Computed values

With r²SCAN+rVV10, we obtain for ThReB4 in Cmmm a volume of 11.1 Å³/atom.
Calculations on Mo8Cr in I4/mmm with r2SCAN yield a volume of 15.3 Å³/atom.
Calculations on YAsTe3 in P2_1/m with r²SCAN+rVV10 yield a volume of 32.4 Å³/atom.